First-principles data

At the HSE06@PBE level, W2S3Se in P3m1 shows a calculated band gap of 1.26 eV.

At the r2SCAN+rVV10 level, the strontium hafnium lead oxide Sr2HfPbO6 in P4/mmm shows a calculated band gap of 1.20 eV.

At the HSE06 level, CuAu-ordered Al0.5In0.5As in P-4m2 (+1.6% uniaxial strain parallel to [110]) shows a calculated band gap of 1.32 eV.

At the PBE+rVV10L level, AgCuO2 in C2/m (-3% biaxial strain in the (001) plane, other dimensions held) shows a calculated band gap of 0.00 eV.

According to HSE06@PBE, the indium gallium aluminum sulfide In2GaAlS6 in P-6m2 (P = 2 GPa) has a calculated band gap of 1.18 eV.

According to HSE06@PBE, Ge6TeSe5 in Cm (+2.4% [001] uniaxial strain, lateral dimensions fixed) (remark: doubtful: the step to a band edge, which was taken from another method's bands, may not hold here) has a calculated band gap of 0.40 eV.

At the r2SCAN level, ScAlTe2H2 in Pmm2 (P = 12 GPa) shows a calculated band gap of 0.00 eV.

According to GLLB-SC, ordered Ga0.125Al0.875N in P3m1 (P = 1.5 GPa) has a calculated band gap of 5.37 eV.

According to PBE+D3, rock salt LiH has a calculated band gap of 2.93 eV.

According to RPBE, HgBe2S3 in P63mc has a calculated band gap of 1.07 eV.

At the PBE level, cubic CsO4Cl (+1% uniaxial strain parallel to [110]) shows a calculated band gap of 5.32 eV.

At the LDA+SOC level, Mg2SSe in P3m1 shows a calculated band gap of 2.37 eV.

At the PBE level, intermetallic TaRuIrCo in Pmmm (+3.6% [010] uniaxial strain, lateral dimensions fixed) shows a calculated band gap of 0.00 eV.

According to WC, BaHfO2F2 in R3m (P = 3 GPa) has a calculated band gap of 4.66 eV.

At the WC level, the yttrium aluminum nitride YAl3N4 in Pm-3m shows a calculated band gap of 1.39 eV.

According to r2SCAN, orthorhombic Ca2Si in Pnma (-1% uniaxial strain along [010]) has a calculated band gap of 0.60 eV. As measured, unstrained Ca2Si (Pnma) has a band gap of 0.9 eV (298 K).